Crystal	System	Theory	Remark	Outward kinetic energy left to the SiCl3 once it has escaped (estimated after a recoil of 4.052 eV) [eV]	Outward kinetic energy left to the SiCl3 once it has escaped (estimated after a recoil of 4.275 eV) [eV]
H-terminated Si(111) (one H per surface Si) after addition of 2.6 HCl per nm²	recoil ejection of SiCl3 from the surface, center-of-mass impulse on SiCl₃ along the outward normal, with its Si atom 0.82 Å below the highest atom and 1 Si-Si bond to the substrate, cell area 1.15 nm², T = 0 K	r²SCAN molecular dynamics	not checked against measurements	0.11	0.28